Simulation summary

Within LAK on r2SCAN geometries, an O atom (bonded to 1 In and 3 Zn at 1.84 to 2.16 Å) in amorphous In-Zn oxide (In:Zn = 1:5) (defect-free, quenched sample 3) (remark: such values missed their lab check; a learned potential made the glass) is found to have a quadrupole coupling C_Q of ¹⁷O of 1.21 MHz.
Within r2SCAN+rVV10, a single W adatom on W(110) with Ir in a quarter of its top layer (remark: this method missed its lab check on metal adatoms; the added element's arrangement is assumed) is found to have an adsorption energy from the free atom (negative if bound) of -7.064 eV.
Within r2SCAN, an O atom (bonded to 3 In; 2.92 Å from the defect) at an O vacancy with one H 3.8 Å away (charge -1; as H on metal; the missing O was bonded to 3 In; the metals nearest to the vacant site are In at 1.8 Å, In at 1.9 Å, In at 2.2 Å, In at 3.5 Å and In at 3.5 Å) in a-In2O3 (remark: not checked against measurements; a learned potential made the glass; it may ionize in a larger cell; metals trap two of the electrons, and in HSE06 such forms are almost never as stable as charge +1; without the cell's charged background, about 0.2 eV higher per unit of positive charge; with the core hole its sign may differ) is found to have an initial-state O 1s binding-energy shift (relative to its element's mean in the defect-free film) of 0.10 eV and an initial-state O 1s binding-energy shift (relative to the same atom without the defect) of 0.21 eV.
A Ga atom (bonded to 4 O; 3.38 Å from the defect) at interstitial H (charge +1; as a hydroxyl; nearest metals Ga at 2.5 Å, In at 2.7 Å, Zn at 2.8 Å, Ga at 3.1 Å and In at 3.1 Å) in amorphous multicomponent oxide with In, Ga and Zn cations in a mole ratio of 3:2:1 was studied in HSE06 on r2SCAN geometries (remark: such values missed their lab check; a learned potential made the glass; includes a lasting rearrangement of the glass), where its quadrupole coupling C_Q of ⁷¹Ga equals -21.7 MHz.
The reaction Hf(C2H5)2* + F* + C2H6(g) → Hf(C2H5)3* + HF(g) at a top Hf atom (originally bonded to 6 F; already out on the surface, 6.3 Å from its lattice site) on fluorine-terminated m-HfO2(-111) with a F surface density of 18.3 nm⁻² (after surface restructuring, in a cell of 1.31 nm²) was studied in r2SCAN+rVV10 (remark: not checked against measurements; the surface has many rebuilt forms, and lower ones may exist; the surface is metastable, as it has a lower form), where its reaction energy of the ligand's uptake equals 2.61 eV.
Si-doped α-Ga2O3 (R-3c) with 3.12% of the Ga sites substituted (1.3×10²¹ cm⁻³) (non-SOC calculation, ordered array of neutral impurities, host at its undoped r2SCAN lattice constants) was studied in TASK on r2SCAN geometries (remark: not checked against measurements), where its dopant scattering potential for electrons (rms matrix element times cell volume, between states 0.70 Å⁻¹ apart and 1.31 eV from the band edge) equals 23 eV Å³.
Ga impurity in TiC (space group #225) (Δμi ≤ 0 and vacancy E_f ≥ 0 as the only bounds on the rich limits, no limits from other compounds) was studied in PBEsol on r2SCAN geometries (remark: the same calculation in r2SCAN missed its lab check), where its equilibrium activation energy of diffusion by C vacancies, from its most stable site (Ti-rich) equals 2.59 eV and its equilibrium activation energy of diffusion by C vacancies, from its most stable site (C-rich) equals 3.26 eV.
Within rev-vdW-DF2, the band of the C-C stretch of CH3 bonded to C (2 modes per cell) at the reacting site before the step ZnEt* → Zn* + Et* (earlier: ZnEt2 dissociates at its bond to Et) on bare Ir(111) surface (1.0 nm² supercell) (remark: not checked against measurements) is found to have an infrared intensity (per cell, field normal to the surface) of 7.1 km/mol.
the reaction SiCl* → Cl* + Si* on Ru/Si-terminated CsCl-type RuSi(110) precovered with 14.4 Si per nm² (0.97 nm² surface supercell) was studied in RPBE//rev-vdW-DF2 (remark: the barrier may be too high, as the path starts above the reactants' lowest state; the saddle has no imaginary mode on a rigid slab; the surface itself rearranges), where its energy of the transition state less that on the clean surface, both relative to the gas equals 0.46 eV.
CH3CCH on the (001) face of Al/Cu-terminated η2-CuAl in the b < c < a setting was studied in optB88-vdW//rev-vdW-DF2 (remark: the same calculation in rev-vdW-DF2 missed its lab check), where its adsorption energy (negative if bound) equals -2.07 eV and its formation energy (against CH4(g) and H2(g)) equals 2.70 eV.
Within HSE06, Li on Al's site next to S on N's site in wurtzite AlN (space group P63mc) (in its lowest form at each charge) (remark: not checked against measurements) is found to have a change in formation energy at a hydrostatic volume change of -1.5% (charge -1, Fermi level at the valence band top) of 251 meV, a change in formation energy at a hydrostatic volume change of +1.5% (charge -1, Fermi level at the valence band top) of -253 meV, a change in formation energy at -2% biaxial strain in the (001) plane (charge -1, Fermi level at the valence band top) of 675 meV, a change in formation energy at +2% biaxial strain in the (001) plane (charge -1, Fermi level at the valence band top) of -732 meV, a change in formation energy at -1% strain under uniaxial stress along [100] in the most favourable orientation (charge -1, Fermi level at the valence band top) of 123 meV and a change in formation energy at +1% strain under uniaxial stress along [100] in the most favourable orientation (charge -1, Fermi level at the valence band top) of -138 meV.
Within r2SCAN, NiGe (space group #62) (MnP-type cell with c > a > b, [010] shear loading on (101), otherwise stress-free) (remark: the structure may change to another form before the highest stress) is found to have a volume change (at 21% shear strain) of 2.6 %, a volume change (at 21.4% shear strain) of 2.6 %, a volume change (at 22.8% shear strain) of 2.0 % and a volume change (at 24.5% shear strain) of 1.9 %.
Within r2SCAN on HSE06 geometries, an arsenic antisite on the gallium site neighboring a gallium antisite on the arsenic site in zinc-blende GaAs (charge +1, spin 1/2, about Cs symmetry, nucleus: As with 4 Ga at 2.45 to 2.46 Å, 8.0 Å from the atom with the most spin, mean of 2 alike) (remark: probably depends on the cell's size; sensitive to the k-mesh; the isotropic part lacks core polarization; in a test radical the isotropic part was over 25% off the all-electron value) is found to have an isotropic ⁷⁵As hyperfine coupling a of 12.2 MHz and an axial ⁷⁵As hyperfine coupling b (A∥ = a + 2b) of 9.63 MHz.
Within r2SCAN, Ag diffusion along the coincidence interface of Cu(111) with Ti(0001) (coincidence lattice with 4:3 surface cells, θ = 30°, ε(Ti) = -0.6%, -0.6%) (remark: this method missed its lab check; an idealized interface; may depend on the cell's width) is found to have an energy of the Ag interstitial or interstitialcy above the most stable state of Ag there of 1.84 eV.
A manganese interstitial defect in ordered Sc0.125Al0.875N (space group #8) (chemically ordered alloy) was studied in r2SCAN with HSE06 band edges (remark: a lower state may be missing), where its zero phonon line (hole capture at charge +1) equals 3.02 eV, its relaxation energy (hole capture at charge +1) equals 0.51 eV, its mean phonon energy (hole capture at charge +1) equals 87 meV, its lower bound on the Huang Rhys factor (hole capture at charge +1) equals 5.9, its classical barrier to nonradiative capture (hole capture at charge +1) equals 3.09 eV and its emission width at 300 K (hole capture at charge +1) equals 0.51 eV.
the gas-phase protolysis Pt(CH3)3Cp + HBr → Pt(CH3)2CpBr + CH4 was studied in transition-state theory with Eckart tunneling on ωB97M-V//ωB97X-D3(BJ) (remark: this method missed its lab check on rates), where its log10 of the rate constant in cm³ molecule⁻¹ s⁻¹ (100 °C, high-pressure limit) equals -28.5, its log10 of the rate constant in cm³ molecule⁻¹ s⁻¹ (200 °C, high-pressure limit) equals -25.5, its log10 of the rate constant in cm³ molecule⁻¹ s⁻¹ (300 °C, high-pressure limit) equals -23.4 and its log10 of the rate constant in cm³ molecule⁻¹ s⁻¹ (400 °C, high-pressure limit) equals -22.0.